Crystal & Symmetry & Functional & Volume [Å³/atom] \\
\hline
tetragonal Ba$_{2}$LiSb$_{3}$ & I4mm & r²SCAN+rVV10 & 31.7 \\
monoclinic Al$_{3}$BS$_{6}$ & Cm & r2SCAN & 22.9 \\
SrPdAg4 & P-6m2 & r2SCAN & 20.9 \\
tetragonal GaCu$_{2}$Zr$_{2}$ & P4/mbm & r2SCAN & 16.9 \\